Computed values

* BeCdSe2 (I-42d, #122): HLE17 orientationally averaged effective hole mass (harmonic average) 0.538 m₀